Compound; Space group; Case; Method; Remark; Result
α-cristobalite SiO2(101) with 4.9 single silanols per nm²; -; "band of the O-H stretch of weakly hydrogen-bonded OH bonded to Si (the lower in wavenumber of 2 such; one mode per cell) at the reacting site before the step O-HfI3* + H2O → O-HfI2(OH)* + HI (earlier: HfI4 binds at O-H and loses I as HI), 1.6 nm² cell"; DFT-PBEsol; such values missed their lab check in r2SCAN+rVV10; harmonic wavenumber 3471 cm-1
β-Si3N4(0001) functionalized with NH2 at 6.0/nm² and NH at 6.0/nm²; -; "band of the skeletal bend at CH bonded to two C and Ru (mixed with the antisymmetric Ru-C stretch of CH bonded to two C and Ru; the higher in wavenumber of 2 such; one mode per cell) at the reacting site after the step Ru(chd)(CO)3 → Ru(chd)(CO)2* + CO (chd = 1,3-cyclohexadiene), cell area 1.5 nm²"; DFT-PBEsol; "such values missed their lab check in r2SCAN+rVV10; the product may have lower forms"; harmonic wavenumber 635 cm-1
bare (110)-oriented Mo; -; band of the symmetric C-H stretch of CH3 bonded to three Mo (one mode per cell) at the reacting site after the step GaMe3 → GaMe2* + Me*, cell area 1.1 nm²; rev-vdW-DF2; "such values missed their lab check in r2SCAN+rVV10; the product may have lower forms"; harmonic wavenumber 2636 cm-1
bare monoclinic HfO2(-111); -; "band of the antisymmetric Hf-O stretch of O bonded to three Hf and Mo (mixed with the Hf-F stretch of F bonded to Hf and Mo; one mode per cell) at the reacting site after the step MoF6 → MoF5* + F*, 1.3 nm² cell"; DFT-PBEsol; "such values missed their lab check in r2SCAN+rVV10; other bonds also changed, which the equation doesn't show; the product may have lower forms; less sure, as it couples to atoms that were held"; harmonic wavenumber 542 cm-1
bare (0001)-oriented Ru; -; band of the symmetric Ru-C stretch of CH3 bonded to two Ru (one mode per cell) at the reacting site after the step AlMe3 → AlMe2* + Me*, cell area 1.0 nm²; rev-vdW-DF2; "such values missed their lab check in r2SCAN+rVV10; the product may have lower forms"; harmonic wavenumber 427 cm-1
bare (10-10) facet of AlN; -; "band of the antisymmetric Al-N stretch of N bonded to three Al and Hf (mixed with the Hf-N stretch of N bonded to three Al and Hf; the highest in wavenumber of 3 such; one mode per cell) at the reacting site after the step Hf(NMe2)4 → Hf(NMe2)3* + NMe2*, cell area 0.9 nm²"; r2SCAN+rVV10; the product may have lower forms; "harmonic wavenumber 781 cm-1; harmonic wavenumber with D in place of H 779 cm-1"
zinc-blende GaAs; F-43m; C on As's site next to Si on Ga's site, charge 0, C3v symmetry, local vibrational mode: the highest of 4, shared by the defect's C and Si; RPBE at r2SCAN's lattice; -; harmonic wavenumber (64-site cell, one k-point) 656 cm-1
p(2×2) asymmetric-dimer phase of bare Ge(100); -; gain peak (mostly the antisymmetric deformation of CH3 bonded to Si) in the infrared difference spectrum (after less before, reacting groups only, field normal to the surface, 20 cm-1 line width) of the step SiMe3(NMe2) → SiMe3* + NMe2*, cell area 1.3 nm²; r2SCAN+rVV10; the product may have lower forms; harmonic wavenumber 1443 cm-1